First-principles data

1. clean (101) facet of anatase-phase TiO2, ordered monolayer of the thiol C11H25NS (R-SH → RS* + H*, R = 11-aminoundecyl, H* on a surface anion): BEEF-vdW on rev-vdW-DF2 geometries (remark: not checked against measurements; a small difference, which magnifies errors; at one density or more, protons moved, so the layer isn't quite the equation's product) reaction energy per added molecule (on going from 2.58 to 3.45 per nm², negative if favourable) -1.1 eV, reaction energy per added molecule (on going from 3.45 to 5.17 per nm², negative if favourable) -0.5 eV
2. bare Ag(111) surface, ordered monolayer of the alkyne C8H6 (R-C≡CH → RCC* + ½ H2, R = phenyl): optB88-vdW on rev-vdW-DF2 geometries (remark: not checked against measurements; a small difference, which magnifies errors) reaction energy per added molecule (on going from 3.47 to 3.97 per nm², negative if favourable) -1.3 eV, reaction energy per added molecule (on going from 3.97 to 4.63 per nm², negative if favourable) -0.8 eV
3. clean monoclinic ZrO2(001), ordered monolayer of the phosphonic acid C8H19O3P (R-PO(OH)2 → RPO3H* + H*, R = octyl, H* on a surface anion): BEEF-vdW on rev-vdW-DF2 geometries (remark: not checked against measurements; the surface may rebuild to a lower form; a small difference, which magnifies errors; at one density or more, protons moved, so the layer isn't quite the equation's product; at one density or more, includes a rearrangement of the surface) reaction energy per added molecule (on going from 2.48 to 3.73 per nm², negative if favourable) -2.3 eV
4. bare rutile SnO2(110), ordered monolayer of the carboxylic acid C13H26O2 (R-COOH → RCOO* + H*, R = dodecyl, H* on a surface anion): optB88-vdW on rev-vdW-DF2 geometries (remark: not checked against measurements; sensitive to the slab's thickness; a small difference, which magnifies errors) reaction energy per added molecule (on going from 2.33 to 3.11 per nm², negative if favourable) -3.3 eV